CaGe2Te3 [Immm]; PBEsol (remark: doubtful); conduction-band effective mass 0.11 mₑ
tetragonal PtCd8 [I4/mmm, #139]; r²SCAN; volume per atom 20.0 Å^3/atom